Calculated properties

transition-state theory on rev-vdW-DF2//r²SCAN+rVV10 (no better than guessing on published processes) predicts that the initial uptake of HfCl4 after the inhibitor acetic acid (100 Pa; a full layer wherever it stays) on a-Si3N4 (4.3 NH2/nm², 4.3 NH/nm²) vs. a-SiO2 (4.1 OH/nm²) (partial pressure of the precursor: 10 Pa) (remark: this method missed its lab check on sticking probabilities; first steps on ideal surfaces, not a film's selectivity; one patch of a glass that a learned potential made; the slab has a lower form; this approach missed its lab check on selectivity; uptake on Si3N4 may be too high; uptake on SiO2 may be too low) has a log10 of the uptake rate on Si3N4 over that on SiO2 (150 °C) of 5.4.